Within r2SCAN+rVV10, a (10-10)-oriented hexagonal close-packed Tm surface is found to have a surface energy of 1.34 J/m2. Within r2SCAN+rVV10, a (011)-oriented Bi2Sn2Mg surface in Cmc2_1 is found to have a surface energy of 0.45 J/m2. The (116) surface of In2PbSe in I-42d was studied in r2SCAN+rVV10, where its surface energy equals 0.48 J/m2. a (010)-oriented NiCaAs2O7 surface in P2_1/c was studied in r2SCAN+U, where its surface energy equals 0.77 J/m2. a (201)-oriented Cu4YSi2 surface in P4_2/mnm was studied in r2SCAN, where its surface energy equals 1.57 J/m2. Within r2SCAN+rVV10, a (01-18)-oriented LaBa3O4 surface in R-3m is found to have a surface energy of 0.58 J/m2. The (001) surface of ThOTe in P4/nmm was studied in r2SCAN+rVV10, where its surface energy equals 0.28 J/m2. Within r2SCAN, a (21-31)-oriented Ru6LuP4 surface in P-6m2 is found to have a surface energy of 2.20 J/m2.